DFT results

## rutile titania, Co incorporated on the Ti sublattice, charge -2, spin 3/2, about D2h symmetry, nucleus: Co with 6 O at 2.05 to 2.08 Å, part of the defect and with the most spin
r²SCAN on HSE06 geometries results
remark: not checked against measurements
quadrupole coupling eQVzz/h of ⁵⁹Co: -92.7 MHz

## sinoite (disilicon dinitride oxide), Co incorporated on the Si sublattice, charge 0, spin 5/2, about C1 symmetry, nucleus: Co with 1 O at 1.78 Å and 3 N at 1.81 to 1.84 Å, part of the defect and with the most spin
DFT-HSE06 results
remark: not checked against measurements
quadrupole coupling eQVzz/h of ⁵⁹Co: 46.8 MHz
field-gradient asymmetry η: 0.61